Simulation summary

Crystal	Symmetry	Case	experimental value	Theory	Remark	Result
Al₄PAs₃	Pmm2, no. 25	-4.5% uniaxial strain along [001], other dimensions held	-	GW (G₀W₀@r2SCAN)	-	calculated minimum direct band gap 1.905 eV
SnSi₅	P3m1, no. 156	+3% biaxial strain in the (0001) plane, other dimensions held	-	MACE-MPA-0 (machine-learned potential)	-	E(ε) − E(0) 21.86 meV atom⁻¹; average in-plane stress (σxx + σyy)/2 (tensile > 0) 4.846 GPa
NbIrSn	F-43m	+0.8% biaxial strain in the (001) plane	-	TASK	-	calculated band-gap energy 0.99 eV
Mo₄C₃Si	Pmm2, no. 25	-	-	DFT (PBEsol)	-	electron-phonon coupling strength λ 0.367; electron mean free path at 300 K 6.810 nm
alpha-lithia	-	-1% uniaxial strain along [001]	unstrained Li2O (Fm-3m): band gap = 8.0 eV (single crystal)	r2SCAN meta-GGA	-	calculated band-gap energy 5.69 eV
MgZnS₂	P4̄m2, no. 115	-	-	PET-OMAD-S+D3(BJ) (machine-learned potential)	-	formation energy per atom -1.17 eV per atom
Hf₂W₃CN₄	P3m1, no. 156	-	-	HSE06 hybrid DFT	doubtful: it includes the strain energy of another functional's geometry	formation energy per atom -0.67 eV per atom
Mo₂Si₃C₅	R3m, no. 160	-1% biaxial strain in the (0001) plane	-	PET-OMat-S (machine-learned potential)	without LO-TO splitting	highest optical phonon frequency at Γ 832 cm-1
Na₂ThBr₃Cl₃	P31m, no. 157	-	-	DFT-LDA	-	cell volume per atom 28.4 Å3/atom
CdNi₂Ga	P4/mmm, no. 123	on the lattice of MgNi2Ga	-	DFT (PBEsol)	-	density of states within about 0.2 eV of the Fermi energy 0.529 states/eV per atom; average Fermi velocity 5.497 10⁵ m/s; ħω_p (directional average) 6.565 eV; in-plane Drude plasma frequency 6.730 eV; intraband plasma frequency ωp (E ∥ c) 6.221 eV; product of resistivity and electron mean free path, averaged over directions 7.479 10⁻¹⁶ Ω m²
LaRu₂Ge₂	I4/mmm, no. 139	-	-	PET-OMAD-S (machine-learned potential)	without LO-TO splitting	highest optical phonon frequency at Γ 276 cm-1
ZrTi2Se6	R-3	+1.5% biaxial strain in the (0001) plane	-	r2SCAN+D3(BJ)	-	lattice constant a 6.377 Å; cell parameter along the c axis 18.07 Å; crystallographic density Dx 5.172 g/cm³; average nearest-neighbour interatomic distance 2.584 Å; min. Se–1NN distance 2.573 Å; largest Se–ligand distance in the first coordination shell 2.676 Å
W3MoSi8	P4/mmm	-	-	r2SCAN meta-GGA	-	calculated band-gap energy 0.00 eV
Sc2Se3	Immm	-	Sc2Se3 (Fddd): band gap = 2.13 eV	r2SCAN0	-	calculated minimum direct band gap 3.157 eV
MoPtAl2	P4/mmm	-	-	optB88-vdW	-	formation energy per atom -0.57 eV per atom
BiAuTe₂	R3̄m, no. 166	-	-	DFT (PBEsol)	-	elastic stiffness constant C33 113.0 GPa; elastic stiffness constant C44 2.42 GPa; νH 0.427